Calculated properties

Calculations on W2NbS6 [P-6m2] with r2SCAN+D3(BJ) yield a formation energy per atom of -1.07 eV per atom.